A Ga atom (bonded to 4 O at 1.83 to 1.89 Å) in amorphous InGaZnO4 of low density (4.75 g/cm³) (defect-free, quenched sample 4) was studied in HSE06 on r2SCAN geometries (remark: such values missed their lab check; a learned potential made the glass), where its ⁷¹Ga quadrupolar coupling constant C_Q equals 15.6 MHz.
the reaction Al(C2H5)2(hfac)* → Al(C2H5)2* + hfac* on Al-terminated θ-CuAl2(001) (hfac: hexafluoroacetylacetonate) was studied in r2SCAN+rVV10//rev-vdW-DF2 (remark: the same calculation in rev-vdW-DF2 missed its lab check; the barrier may be too low, as DFT didn't follow the whole path; DFT didn't follow the whole path), where its forward barrier E_a,fwd, referenced to the adsorbed reactant equals 1.24 eV and its transition-state energy relative to the gas-phase reactant equals -1.42 eV.
Hf-site Ta in monoclinic HfO2 (μ_tot(q = 0) = 1 μB, μ_tot(q = -1) = 2 μB) was studied in HISS (remark: such values missed their lab check), where its Franck-Condon photoionization energy for electron release from charge -1 equals 1.67 eV.
Within detailed balance with unit sticking on r2SCAN+rVV10//rev-vdW-DF2, O2 adsorbed on the Al/Rh-terminated RhAl(110) surface (remark: the same calculation in rev-vdW-DF2 missed its lab check on binding energies; some starts fell apart, so it may be short-lived) is found to have a log₁₀ of the desorption rate coefficient in s⁻¹ at 200 °C of 2.7, a log₁₀ of the desorption rate coefficient in s⁻¹ at 300 °C of 5.1 and a log₁₀ of the desorption rate coefficient in s⁻¹ at 400 °C of 6.7.